amorphous InGaZnO4 (cooled at 3 K/ps), H atom (neighbours Ga at 1.54 Å (which has 3 O); nearest O at 2.37 and 2.49 Å) at an O vacancy holding one H (charge -1; as H on metal; the missing O was bonded to 2 Ga and 1 Zn; nearest metals Ga at 1.6 Å, Zn at 1.7 Å, Ga at 2.1 Å, Ga at 3.1 Å and Zn at 3.5 Å) by HSE06 on r²SCAN geometries (remark: such values missed their lab check, which had only other elements; a learned potential made the glass; it may ionize in a larger cell; metals trap two of the electrons, and in HSE06 such forms are almost never as stable as charge +1) => ²H C_Q 0.077 MHz, quadrupole asymmetry parameter η 0.13